Calculated properties

bare diamond(100), with symmetric dimers (2×1), S atom (in C2H5S; bonded to C, and to C of the surface) of reacted EtSH (split into C2H5S (on C) and H (on C)), coverage 0.99 per nm² | r2SCAN ΔSCF on r2SCAN+rVV10 geometries (remark: its lab check passed, but had no case like this; other products may be lower) | BE(S 2p3/2) relative to E_vac of the surface prior to adsorption (single-line experimental calibration): 168.10 eV
surface-hydroxylated (0001) α-Al2O3 (areal density of bridging OH = 15.3 nm⁻²), S atom (in a molecule with no bond to the surface; bonded to H and C; accepting an H bond from O, donating an H bond to O) of intact adsorbed PhSH, θ = 0.73 nm⁻² | r2SCAN ΔSCF on r2SCAN+rVV10 geometries (remark: its lab check passed, but had no case like this) | BE(S 2p3/2) relative to E_vac of the surface prior to adsorption (single-line experimental calibration): 167.90 eV
GaN(10-10) with one NH2 adsorbed at each top-layer Ga site and one H at each top-layer N site, S atom (in SH; bonded to H, and to Ga of the surface; accepting 2 H bonds from N, donating an H bond to N) of the adsorbed product of the step NH2* + H2S → SH* + NH3, θ = 1.01 nm⁻² | r2SCAN ΔSCF on r2SCAN+rVV10 geometries (remark: its lab check passed, but had no case like this; the product may have lower forms) | BE(S 2p3/2) relative to E_vac of the surface prior to adsorption (single-line experimental calibration): 166.12 eV
clean InP(110), S atom (in F3S, which has no bond to the surface; bonded to 3 F) of reacted SF6 (split into F3S (with no bond to the surface), 2 × F (on In) and F (on P)), θ = 0.68 nm⁻² | r2SCAN ΔSCF on r2SCAN+rVV10 geometries (remark: its lab check passed, but had no case like this; other products may be lower; less sure, as electrons probably drifted into a level that the hole pulls down; a charge-transfer final state, so the main line may lie higher; functionals disagree widely) | BE(S 2p3/2) relative to E_vac of the surface prior to adsorption (single-line experimental calibration): 174.57 eV